Computed values

DFT (PBEsol) gives AlInP2 in P-4m2 ((100)-plane biaxial strain: +1.6%) a K_0 of 69 GPa.

DFT (PBEsol) gives NaCl-type BaSe a K_0 of 40 GPa. As measured, it has a bulk modulus of 41.5 GPa.